Simulation summary

formula; space group; theory; result
YNi6Si4; P-6m2; r2SCAN meta-GGA; "electrons per atom (filled shells, Y 4d) 2.4; band centre from the Fermi level (filled shells, Y 4d) -3.25 eV; electrons per atom (filled shells, Ni 3d) 8.9; band centre from the Fermi level (filled shells, Ni 3d) -2.57 eV; electrons per atom (filled shells, Si 3p) 3.0; band centre from the Fermi level (filled shells, Si 3p) -4.48 eV"
BaCuO2Br; Cmcm; r2SCAN meta-GGA; "electrons per atom (filled shells, Br 4p) 5.8; band centre from the valence band top (filled shells, Br 4p) -1.35 eV"
InLaPt₄; Cmmm; r2SCAN meta-GGA; "electrons per atom (filled shells, La 5d) 2.0; band centre from the Fermi level (filled shells, La 5d) -3.27 eV; electrons per atom (filled shells, La 4f) 0.2; band centre from the Fermi level (filled shells, La 4f) -2.31 eV; electrons per atom (filled shells, Pt 5d) 9.0; band centre from the Fermi level (filled shells, Pt 5d) -3.27 eV"
GePZr₃; Cmcm; r2SCAN meta-GGA; "electrons per atom (filled shells, Zr 4d) 3.1; band centre from the Fermi level (filled shells, Zr 4d) -2.10 eV; electrons per atom (filled shells, Ge 4s) 1.4; band centre from the Fermi level (filled shells, Ge 4s) -8.75 eV; electrons per atom (filled shells, Ge 4p) 3.1; band centre from the Fermi level (filled shells, Ge 4p) -2.56 eV"
Ag₆AlAu₂; C2/m; r2SCAN meta-GGA; "electrons per atom (filled shells, Ag 4d) 9.9; band centre from the Fermi level (filled shells, Ag 4d) -4.81 eV; electrons per atom (filled shells, Au 5d) 9.7; band centre from the Fermi level (filled shells, Au 5d) -4.96 eV; electrons per atom (filled shells, Al 3p) 2.6; band centre from the Fermi level (filled shells, Al 3p) -4.19 eV"
La₂Ni₃P₄Rh; P4̄m2; r2SCAN meta-GGA; "electrons per atom (filled shells, La 5d) 2.4; electrons per atom (filled shells, La 4f) 0.2; band centre from the Fermi level (filled shells, La 4f) -2.33 eV; electrons per atom (filled shells, Ni 3d) 8.8; band centre from the Fermi level (filled shells, Ni 3d) -2.62 eV; electrons per atom (filled shells, Rh 4d) 8.3"
Ba5GaI5; C2/m; r2SCAN+rVV10; "electrons per atom (filled shells, Ba 5p) 6.0; band centre from the Fermi level (filled shells, Ba 5p) -14.75 eV; electrons per atom (filled shells, Ga 4s) 1.6; band centre from the Fermi level (filled shells, Ga 4s) -4.92 eV; electrons per atom (filled shells, Ga 4p) 3.9; band centre from the Fermi level (filled shells, Ga 4p) -0.33 eV"
Li₄Mn₃Ni₃O₁₆Te₂; Cm; r2SCAN+U; "electrons per atom (filled shells, Ni 3d) 8.2; band centre from the valence band top (filled shells, Ni 3d) -3.10 eV; electrons per atom (filled shells, Mn 3d) 4.9; band centre from the valence band top (filled shells, Mn 3d) -4.32 eV; electrons per atom (filled shells, Te 5s) 0.7; band centre from the valence band top (filled shells, Te 5s) -10.92 eV"
Ga₂Hf₂Nb; P4/mbm; r2SCAN meta-GGA; "electrons per atom (filled shells, Ga 4p) 2.4; band centre from the Fermi level (filled shells, Ga 4p) -2.41 eV"
BCaIrO₅; P1̄; r2SCAN meta-GGA; "electrons per atom (filled shells, Ir 5d) 6.4; band centre from the Fermi level (filled shells, Ir 5d) -4.30 eV; electrons per atom (filled shells, B 2p) 1.0; band centre from the Fermi level (filled shells, B 2p) -6.17 eV; electrons per atom (filled shells, O 2p) 4.9; band centre from the Fermi level (filled shells, O 2p) -4.04 eV"
C15H19ClN2Pd; P-1; r2SCAN+rVV10; "electrons per atom (filled shells, C 2p) 2.8; band centre from the valence band top (filled shells, C 2p) -5.48 eV; electrons per atom (filled shells, Cl 3p) 5.6; band centre from the valence band top (filled shells, Cl 3p) -2.56 eV"
La₃Cr₂CmV₂O₁₂; Pmm2; r2SCAN+U; "electrons per atom (filled shells, La 5d) 1.1; band centre from the valence band top (filled shells, La 5d) -4.88 eV; electrons per atom (filled shells, La 4f) 0.2; band centre from the valence band top (filled shells, La 4f) -3.63 eV; electrons per atom (filled shells, Cr 3d) 4.1; band centre from the valence band top (filled shells, Cr 3d) -3.45 eV"
In2Ga; C2/m; r2SCAN meta-GGA; "electrons per atom (filled shells, In 5s) 1.2; band centre from the Fermi level (filled shells, In 5s) -4.76 eV; electrons per atom (filled shells, In 5p) 1.7; band centre from the Fermi level (filled shells, In 5p) -3.68 eV; electrons per atom (filled shells, Ga 4s) 1.4; band centre from the Fermi level (filled shells, Ga 4s) -4.97 eV"
Rh₃Sb₂Te₂; P2₁/c; r2SCAN meta-GGA; "electrons per atom (filled shells, Te 5s) 1.8; band centre from the Fermi level (filled shells, Te 5s) -12.22 eV; electrons per atom (filled shells, Te 5p) 4.1; band centre from the Fermi level (filled shells, Te 5p) -4.06 eV"
Ni₃Sb₂Se₂; C2/m; r2SCAN meta-GGA; "electrons per atom (filled shells, Ni 3d) 8.8; band centre from the Fermi level (filled shells, Ni 3d) -2.31 eV; electrons per atom (filled shells, Sb 5s) 1.8; band centre from the Fermi level (filled shells, Sb 5s) -9.73 eV; electrons per atom (filled shells, Sb 5p) 3.3; band centre from the Fermi level (filled shells, Sb 5p) -3.81 eV"
C₁₁H₁₂CuMoN₂O₉P₂; P1̄; r2SCAN+rVV10; "electrons per atom (filled shells, N 2p) 3.6; band centre from the valence band top (filled shells, N 2p) -5.12 eV; electrons per atom (filled shells, H 1s) 0.6; band centre from the valence band top (filled shells, H 1s) -6.12 eV; electrons per atom (filled shells, Cu 3d) 9.2; band centre from the valence band top (filled shells, Cu 3d) -2.04 eV"